{"formula": "HfTa2NbC4", "sg": "C2/m", "xc": "DFT-PBEsol", "density of states within about 0.4 eV of the Fermi level [states/eV per atom]": 0.301}
{"formula": "potarite (PdHg)", "sg": "P4/mmm", "case": "neutral Hg vacancy, 32-atom cell", "xc": "DFT (LDA)", "density of states within about 0.4 eV of the Fermi level [states/eV per atom]": 0.284}